DFT results

VAuS2 [R-3m, #166], at 5 gigapascals by r2SCAN => average DOS within approximately ±0.2 eV of the Fermi level 0.448 states/eV per atom, mean carrier speed at the Fermi energy 3.726 10⁵ m/s
ZrCo2Si2 [I4/mmm, #139] by HSEsol => average DOS within approximately ±0.2 eV of the Fermi level 0.293 states/eV per atom
Li2InGa4 [C2/m] by r2SCAN => average DOS within approximately ±0.2 eV of the Fermi level 0.347 states/eV per atom
ordered ScRh2Ga0.5Al0.5 [P4/mmm, #123] by HSE06 => average DOS within approximately ±0.2 eV of the Fermi level 0.087 states/eV per atom
VSr2O4 [I4/mmm, #139], at the lattice parameters of Sr2SiO4 by PBEsol => average DOS within approximately ±0.2 eV of the Fermi level 0.293 states/eV per atom, near-E_F spin polarization 79.79 %, maximum spin magnetic moment on a single atom 0.721 μ_B
NiNb2Se6 [C2/m] by HISS => average DOS within approximately ±0.2 eV of the Fermi level 0.146 states/eV per atom
BaRhSO6 [P312] by optPBE-vdW (remark: doubtful: the average over energy may be far from the value at the Fermi level itself, and can even change the other way) => average DOS within approximately ±0.2 eV of the Fermi level 0.542 states/eV per atom
Ru7Al [I4/mmm] by r2SCAN => average DOS within approximately ±0.2 eV of the Fermi level 1.069 states/eV per atom